First-principles data

AlSb (F-43m) at a substitutional Cd doping level of 5.4×10²⁰ cm⁻³ (Al-site dopant fraction x = 3.12%), periodic array of neutral dopants, at the undoped r2SCAN+rVV10 lattice, no spin-orbit coupling by r²SCAN (remark: the same calculation in HSE06 missed its lab check) -> calculated change in the band gap (undoped host with as many holes in jellium) 0.017 eV, optical effective mass (undoped host with as many holes in jellium) 0.419 m_e, unscreened plasma energy (undoped host with as many holes in jellium) 1.33 eV
Zn2SnO4 (P4122) with H on 3.12% of the O sites (1.5×10²¹ cm⁻³), periodic array of neutral dopants, site beside 3 Zn and 1 Sn, at the undoped r2SCAN lattice, site symmetry 1, no spin-orbit coupling by LAK on r2SCAN geometries (remark: the same calculation in HSE06 missed its lab check) -> calculated change in the band gap (undoped host with as many electrons in jellium) -0.008 eV, rise of the absorption edge (undoped host with as many electrons in jellium) 1.353 eV, optical effective mass (undoped host with as many electrons in jellium) 0.465 m_e, unscreened plasma energy (undoped host with as many electrons in jellium) 2.14 eV
substitutionally Mo-doped MgZnO2 (Pmc21), Mo_Mg on 3.12% of the Mg sites, 6.6×10²⁰ cm⁻³, ordered alloy, periodic array of neutral dopants, at the undoped r2SCAN lattice, site symmetry 1, no spin-orbit coupling by r²SCAN (remark: the same calculation in HSE06 missed its lab check; another form is close in energy, and other methods may prefer it) -> calculated change in the band gap (undoped host with as many electrons in jellium) -0.014 eV, rise of the absorption edge (undoped host with as many electrons in jellium) 0.747 eV, optical effective mass (undoped host with as many electrons in jellium) 0.438 m_e, unscreened plasma energy (undoped host with as many electrons in jellium) 1.44 eV
BP (F-43m) with a substitutional germanium concentration of 2.7×10²¹ cm⁻³ (6.25% of the phosphorus sublattice), periodic array of neutral dopants, at the undoped r2SCAN lattice, no spin-orbit coupling by HSE06 on r2SCAN geometries (remark: this method missed its lab check) -> calculated change in the band gap (undoped host with as many holes in jellium) -0.044 eV, optical effective mass (undoped host with as many holes in jellium) 0.434 m_e, unscreened plasma energy (undoped host with as many holes in jellium) 2.92 eV
α-Ga2O3 (R-3c) with Hf on 1.56% of the Ga sites (6.5×10²⁰ cm⁻³), periodic array of neutral dopants, at the undoped r2SCAN lattice, no spin-orbit coupling by r²SCAN (remark: the same calculation in HSE06 missed its lab check) -> calculated change in the band gap (undoped host with as many electrons in jellium) -0.009 eV, optical effective mass (undoped host with as many electrons in jellium) 0.373 m_e, unscreened plasma energy (undoped host with as many electrons in jellium) 1.55 eV
hexagonal ZnO (P63mc) in which Bi substitutes for 1.39% of the Zn (dopant concentration 5.9×10²⁰ cm⁻³), periodic array of neutral dopants, at the undoped r2SCAN lattice, no spin-orbit coupling by TASK on r2SCAN geometries (remark: the same calculation in HSE06 missed its lab check) -> calculated change in the band gap (undoped host with as many electrons in jellium) -0.029 eV, rise of the absorption edge (undoped host with as many electrons in jellium) 0.857 eV, optical effective mass (undoped host with as many electrons in jellium) 0.397 m_e, unscreened plasma energy (undoped host with as many electrons in jellium) 1.43 eV
AlAs (F-43m) with Si on 3.12% of the As sites (6.8×10²⁰ cm⁻³), periodic array of neutral dopants, at the undoped r2SCAN lattice, no spin-orbit coupling by TASK on r2SCAN geometries (remark: the same calculation in HSE06 missed its lab check) -> calculated change in the band gap (undoped host with as many holes in jellium) 0.028 eV, optical effective mass (undoped host with as many holes in jellium) 0.557 m_e, unscreened plasma energy (undoped host with as many holes in jellium) 1.30 eV
MgZnO2 (Pmc21) with 3.12% of the O sites occupied by F (1.3×10²¹ cm⁻³), ordered alloy, periodic array of neutral dopants, site beside 2 Mg and 2 Zn, at the undoped r2SCAN lattice, site symmetry m, no spin-orbit coupling by LAK on r2SCAN geometries (remark: the same calculation in HSE06 missed its lab check; another form is close in energy, and other methods may prefer it) -> calculated change in the band gap (undoped host with as many electrons in jellium) -0.011 eV, rise of the absorption edge (undoped host with as many electrons in jellium) 1.085 eV, optical effective mass (undoped host with as many electrons in jellium) 0.504 m_e, unscreened plasma energy (undoped host with as many electrons in jellium) 1.90 eV
SiGe (F-43m) with a substitutional magnesium concentration of 1.5×10²¹ cm⁻³ (6.25% of the silicon sublattice), ordered alloy, periodic array of neutral dopants, at the undoped r2SCAN lattice, no spin-orbit coupling by LAK on r2SCAN geometries (remark: the same calculation in HSE06 missed its lab check) -> calculated change in the band gap (undoped host with as many holes in jellium) 0.059 eV, optical effective mass (undoped host with as many holes in jellium) 0.410 m_e, unscreened plasma energy (undoped host with as many holes in jellium) 3.14 eV
AlP (F-43m) at a substitutional Mg doping level of 7.6×10²⁰ cm⁻³ (Al-site dopant fraction x = 3.12%), periodic array of neutral dopants, at the undoped r2SCAN lattice, no spin-orbit coupling by HSE06 on r2SCAN geometries (remark: this method missed its lab check) -> calculated change in the band gap (undoped host with as many holes in jellium) 0.005 eV, optical effective mass (undoped host with as many holes in jellium) 0.613 m_e, unscreened plasma energy (undoped host with as many holes in jellium) 1.31 eV
InN (P63mc) with S on 6.25% of the N sites (2.0×10²¹ cm⁻³), periodic array of neutral dopants, at the undoped r2SCAN lattice, no spin-orbit coupling by TASK on r2SCAN geometries (remark: the same calculation in HSE06 missed its lab check) -> calculated change in the band gap (undoped host with as many electrons in jellium) -0.103 eV, rise of the absorption edge (undoped host with as many electrons in jellium) 2.265 eV, optical effective mass (undoped host with as many electrons in jellium) 0.525 m_e, unscreened plasma energy (undoped host with as many electrons in jellium) 2.29 eV
BN in the cubic F-43m structure with 3.12% of the B atoms replaced by Si (2.7×10²¹ cm⁻³), periodic array of neutral dopants, at the undoped r2SCAN lattice, no spin-orbit coupling by TASK on r2SCAN geometries (remark: the same calculation in HSE06 missed its lab check) -> calculated change in the band gap (undoped host with as many electrons in jellium) -0.060 eV, optical effective mass (undoped host with as many electrons in jellium) 0.418 m_e, unscreened plasma energy (undoped host with as many electrons in jellium) 2.96 eV